DFT results

Task: estimate the PBE0-D3(BJ)//ωB97X-D3(BJ) result for gaseous CH2FI (name: fluoroiodomethane) (remark: not checked against measurements; not a one-electron transition, so may not be a spectrum's first strong band).
Answer: VDE (fragmented anion, loosely held together) 3.15 eV

Task: estimate the HSE06-D3(BJ)//r2SCAN+rVV10 with a ωB97M-V cluster correction result for the etch step F(g) → F (on the site's own Ge), with the surface's Si-Si and Ge-F parted (the first reaction of F• near the Ge-Si back bond of (*Si)GeF3; once the site has reacted with 2 F2; Ge in place of the reacting Si atom) on Si(100)-(2×1):F with one F on each dimer atom (1.18 nm² supercell) (remark: not checked against measurements).
Answer: reaction energy from the separated reactants to the product -3.45 eV